YCoSi in P4/nmm, tetragonal by r²SCAN (remark: the magnetic order is undecided) => maximum local moment m_max 0.10 μ_B, saturation magnetization 0.06 T, absolute DOS spin polarization at EF 22 %, ferromagnetic stabilization energy relative to the lowest competing magnetic order 2 meV per magnetic atom
Li2SnV2O6 in Pnma, orthorhombic by r2SCAN+U => maximum local moment m_max 1.52 μ_B, saturation magnetization 0.00 T, ferromagnetic stabilization energy relative to the lowest competing magnetic order -34 meV per magnetic atom
LuPuO4 in Fddd by r²SCAN => maximum local moment m_max 2.85 μ_B, saturation magnetization 0.48 T, ferromagnetic stabilization energy relative to the lowest competing magnetic order 7 meV per magnetic atom
Lu6Hf2WC8 in P-31m, trigonal by r²SCAN => maximum local moment m_max 0.03 μ_B, saturation magnetization 0.04 T, absolute DOS spin polarization at EF 23 %
Ce4NiSb4 in I-42m, tetragonal by r²SCAN (remark: the magnetic order is undecided) => maximum local moment m_max 0.97 μ_B, saturation magnetization 0.17 T, absolute DOS spin polarization at EF 82 %, ferromagnetic stabilization energy relative to the lowest competing magnetic order -1 meV per magnetic atom
Zr3C2Bi3 in C2/m, monoclinic by r²SCAN => maximum local moment m_max 0.32 μ_B, saturation magnetization 0.00 T, absolute DOS spin polarization at EF 0.00 %, ferromagnetic stabilization energy relative to the lowest competing magnetic order -21 meV per magnetic atom
La2Ru3Al in R-3m by revTPSS (remark: the magnetic order is undecided) => maximum local moment m_max 0.30 μ_B, saturation magnetization 0.00 T, absolute DOS spin polarization at EF 0.00 %, ferromagnetic stabilization energy relative to the lowest competing magnetic order -1 meV per magnetic atom
Co8Ni13B6Sb2 in Fm-3m, cubic by r²SCAN => maximum local moment m_max 0.87 μ_B, saturation magnetization 0.34 T, absolute DOS spin polarization at EF 42 %, ferromagnetic stabilization energy relative to the lowest competing magnetic order 36 meV per magnetic atom
NaCrMo2O8 in C2/c, monoclinic by r2SCAN+U => maximum local moment m_max 2.38 μ_B, saturation magnetization 0.00 T, ferromagnetic stabilization energy relative to the lowest competing magnetic order -4 meV per magnetic atom
Ca15Sn16RuO48 in R3 by B3LYP (remark: the magnetic order is undecided) => maximum local moment m_max 1.24 μ_B, saturation magnetization 0.02 T
Bi3Ni2CoO8 in Pmc21, orthorhombic by r2SCAN+U => maximum local moment m_max 2.70 μ_B, saturation magnetization 0.00 T, ferromagnetic stabilization energy relative to the lowest competing magnetic order -109 meV per magnetic atom
Ba3Ir2O9 in P63/mmc by r²SCAN => maximum local moment m_max 0.96 μ_B, saturation magnetization 0.00 T
Co5Ge2Bi in P63/mmc, hexagonal by r2SCAN+rVV10 (remark: the magnetic order is undecided) => maximum local moment m_max 1.66 μ_B, saturation magnetization 0.66 T, absolute DOS spin polarization at EF 52 %, ferromagnetic stabilization energy relative to the lowest competing magnetic order 1 meV per magnetic atom
Ba2NbSi2 in Ibam, orthorhombic by r2SCAN+rVV10 => maximum local moment m_max 0.60 μ_B, saturation magnetization 0.00 T, absolute DOS spin polarization at EF 0.00 %, ferromagnetic stabilization energy relative to the lowest competing magnetic order -5 meV per magnetic atom
Pt2NiGa in Pmmn, orthorhombic by r²SCAN => maximum local moment m_max 0.81 μ_B, saturation magnetization 0.00 T, absolute DOS spin polarization at EF 0.00 %, ferromagnetic stabilization energy relative to the lowest competing magnetic order -4 meV per magnetic atom
Y3ZrTiPt3 in P-31m by r²SCAN (remark: the magnetic order is undecided) => maximum local moment m_max 0.77 μ_B, saturation magnetization 0.00 T, absolute DOS spin polarization at EF 0.00 %, ferromagnetic stabilization energy relative to the lowest competing magnetic order -3 meV per magnetic atom
ZnNiSi2O6 in C2/c, monoclinic by r2SCAN+U => maximum local moment m_max 1.72 μ_B, saturation magnetization 0.00 T, ferromagnetic stabilization energy relative to the lowest competing magnetic order -1 meV per magnetic atom
MnHfN in P21/m by r²SCAN => maximum local moment m_max 3.23 μ_B, saturation magnetization 0.00 T, absolute DOS spin polarization at EF 0.00 %, ferromagnetic stabilization energy relative to the lowest competing magnetic order -10 meV per magnetic atom
Sc2ZrN2 in R-3m by r2SCAN+rVV10 => maximum local moment m_max 0.12 μ_B, saturation magnetization 0.00 T, absolute DOS spin polarization at EF 0.00 %, ferromagnetic stabilization energy relative to the lowest competing magnetic order -33 meV per magnetic atom
Ni3Cu in I4/mmm, tetragonal by r²SCAN => maximum local moment m_max 0.76 μ_B, saturation magnetization 0.53 T, absolute DOS spin polarization at EF 63 %, ferromagnetic stabilization energy relative to the lowest competing magnetic order 56 meV per magnetic atom
Ca6MgRh2 in Immm by r2SCAN+rVV10 (remark: the magnetic order is undecided) => maximum local moment m_max 0.09 μ_B, saturation magnetization 0.02 T, absolute DOS spin polarization at EF 8 %
TiV4MnRu2 in P4/mmm by r²SCAN (remark: the magnetic order is undecided) => maximum local moment m_max 2.48 μ_B, saturation magnetization 0.00 T, absolute DOS spin polarization at EF 0.00 %
NaSr4YAlCm(BO3)6 in P1, triclinic by r²SCAN (remark: the magnetic order is undecided) => maximum local moment m_max 6.51 μ_B, saturation magnetization 0.21 T, ferromagnetic stabilization energy relative to the lowest competing magnetic order 0.0 meV per magnetic atom
Ni16Si7PoO32 in Cm by r2SCAN+U (remark: the magnetic order is undecided) => maximum local moment m_max 1.71 μ_B, saturation magnetization 0.00 T, ferromagnetic stabilization energy relative to the lowest competing magnetic order -5 meV per magnetic atom